Computed values

[GGA-PBEsol] UAg2Tl2Se4 [C2/m], (010) face, slab thickness = 6.3 Å: DOS near EF (about ±0.2 eV) = 0.323 states/eV per atom, near-EF spin polarization = 20.40 %, highest spin moment of any atom = 0.734 μB
[optB86b-vdW] MnGe2 [I4/mcm], (100) face, slab thickness = 11.7 Å (remark: doubtful: it includes the strain energy of another functional's geometry): specific surface energy = 2.0 J/m2
[MACE-MPA-0 (machine-learned potential)] In4Sn3O12 [P1]: heat of formation = -1.7 eV/atom
[HSE06+BSE] Y4Al3GaO12 [P-1]: BSE refractive index at 589 nm = 2.038